C12H16AgBF4N4O2 (P-4) by r2SCAN+rVV10 => mean Bader charge (F) -0.87 e
Ba-La-Rh-In compound BaLaRh2In4 (Amm2) by r2SCAN => mean Bader charge (Ba) 1.11 e, mean Bader charge (La) 1.39 e, mean Bader charge (Rh) -1.12 e, mean Bader charge (In) -0.07 e